Within optB86b-vdW, In3AlGa2P6 [P31m] (-1% biaxial strain in the (0001) plane) is found to have a hole mass (harmonic mean over directions) of 0.252 m_e.

Th2Al [I4/mcm] was studied in SevenNet-0 (machine-learned potential), where its energy of formation equals -0.24 eV/atom.

A 2D sheet of CuSe (on the lattice of FeSe) was studied in LDA, where its lowest optical phonon at the zone centre (negative if imaginary) equals 116.3 cm⁻¹.

Cd4HgS2Te3 [Cm] (+1% biaxial strain in the (100) plane) was studied in MACE-MPA-0 (machine-learned potential), where its volume equals 32.6 Å³/atom.

Within TPSS, SrPbHf2O6 [P4/mmm] (remark: doubtful) is found to have a mean electron mass of 0.79 m_e.

tetragonal HfO2 (+1.2% uniaxial strain along [001]) was studied in HSE06@PBE, where its computed band gap equals 6.44 eV. When unstrained HfO2 (phase not stated) is measured, the band gap is 5.8 eV.

Within r²SCAN, SnSi2C3 [Cm] (+1.5% biaxial strain in the (001) plane) is found to have a hole mass (harmonic mean over directions) of 0.429 m_e.

CdZnNBr [R3m] was studied in PBE+D3(BJ), where its computed band gap equals 0.00 eV.